We ran HSE06 ΔSCF on r2SCAN geometries on Ga_Al–Ge_Al in alpha-Al2O3 (charge +1, atom: O with 2 Al at 1.87 to 1.89 Å, 1 Ge at 1.95 Å and 1 Ga at 2.10 Å, 2.0 Å from the defect) (remark: such values missed their lab check) and found that its core-level O 1s binding-energy shift (relative to the perfect crystal) is 0.61 eV.
We ran r2SCAN ΔSCF on an O atom (neighbours Ga at 1.84 Å (which has 4 O), Ga at 1.94 Å (3 O), Ga at 1.98 Å (3 O); 2.49 Å from the defect) at an O vacancy with one H 2.0 Å away (charge -1; as H on metal; the missing O was bonded to 3 Ga; the metals nearest to the vacant site are Ga at 1.2 Å, Ga at 1.5 Å, Ga at 2.9 Å, Ga at 3.3 Å and Ga at 3.5 Å) in amorphous Ga-Zn oxide (Ga:Zn = 5:1) (remark: not checked against measurements; a learned potential made the glass; metals trap two of the electrons; includes a lasting rearrangement of the glass; without the cell's charged background, about 0.2 eV higher per unit of positive charge) and found that its core-level O 1s binding-energy shift (relative to its element's mean in the defect-free film) is 0.09 eV.
We ran HSE06 ΔSCF on r2SCAN geometries on a hydroxyl's O at interstitial H (charge -1; with two electrons trapped on metals) in amorphous indium gallium oxide with an atomic In:Ga ratio of 1:5 (remark: a learned potential made the glass; without the cell's charged background, about 0.2 eV higher per unit of positive charge; some sites may ionize in a larger cell; some sites aren't minima in HSE06; most sites include a lasting rearrangement of the glass; most sites are probably less stable than at charge +1) and found that its core-level O 1s binding-energy shift (relative to its element's mean in the defect-free film, mean over the 3 sites where it's bonded to 1 In and 2 Ga) is 1.30 eV.
When an O atom (neighbours Ga at 1.90 Å (which has 4 O), Ga at 1.91 Å (4 O), In at 2.31 Å (7 O), In at 2.63 Å (5 O); 2.82 Å from the defect) at an O vacancy holding two H (charge 0; as two H on metals; the missing O was bonded to 2 In and 2 Zn; nearest metals In at 2.0 Å, Zn at 2.0 Å, Zn at 2.2 Å, In at 2.7 Å and Ga at 3.3 Å) in amorphous InGaZnO4 (cooled at 3 K/ps) is calculated with r2SCAN ΔSCF (remark: not checked against measurements; a learned potential made the glass), the core-level O 1s binding-energy shift (relative to its element's mean in the defect-free film) is 0.25 eV.
When the O atom (of those within 4 Å) whose 1s level changes most at an O vacancy (charge +2) in amorphous indium zinc oxide with an atomic In:Zn ratio of 2:1 is calculated with r2SCAN ΔSCF (remark: not checked against measurements; a learned potential made the glass; without the cell's charged background, about 0.2 eV higher per unit of positive charge; some sites aren't minima in HSE06; some sites include a lasting rearrangement of the glass), the core-level O 1s binding-energy shift (relative to its element's mean in the defect-free film, mean over the 9 sites where it's bonded to 3 In and 1 Zn) is 0.32 eV and the core-level O 1s binding-energy shift (relative to its element's mean in the defect-free film, mean over the 12 sites where it's bonded to 4 In) is 0.35 eV.
When an O atom (of a hydroxyl; neighbours Zn at 2.06 Å (which has 4 O), In at 2.20 Å (6 O), In at 2.32 Å (6 O); H at 0.983 Å; 0.98 Å from the defect) at interstitial H (charge +1; as a hydroxyl; nearest metals Zn at 2.4 Å, Ga at 2.4 Å, In at 2.6 Å, In at 2.6 Å and In at 2.7 Å) in a-InGaZnO (In:Ga:Zn = 1:2:1) is calculated with r2SCAN ΔSCF (remark: a learned potential made the glass; without the cell's charged background, about 0.2 eV higher per unit of positive charge), the core-level O 1s binding-energy shift (relative to its element's mean in the defect-free film) is 1.43 eV.
When an O atom (neighbours Zn at 1.91 Å (which has 4 O), In at 2.04 Å (4 O), In at 2.11 Å (5 O); 2.33 Å from the defect) at an O vacancy (charge 0; the missing O was bonded to 2 In and 2 Zn; nearest metals Zn at 1.5 Å, In at 1.9 Å, In at 2.3 Å, Zn at 2.3 Å and Zn at 3.5 Å) in amorphous In-Ga-Zn oxide (In:Ga:Zn = 3:1:1) is calculated with r2SCAN ΔSCF (remark: not checked against measurements; a learned potential made the glass; it may ionize in a larger cell), the core-level O 1s binding-energy shift (relative to its element's mean in the defect-free film) is 0.16 eV.
We ran HSE06 ΔSCF on r2SCAN geometries on an O atom (of a hydroxyl; neighbours Ga at 1.91 Å (which has 5 O), In at 2.37 Å (6 O); H at 0.974 Å; 0.97 Å from the defect) at interstitial H (charge +1; as a hydroxyl; nearest metals Ga at 2.3 Å, Ga at 2.6 Å, In at 2.6 Å, In at 3.0 Å and Ga at 3.0 Å) in a-InGaZnO (In:Ga:Zn = 2:3:1) (remark: a learned potential made the glass; without the cell's charged background, about 0.2 eV higher per unit of positive charge) and found that its core-level O 1s binding-energy shift (relative to its element's mean in the defect-free film) is 1.14 eV.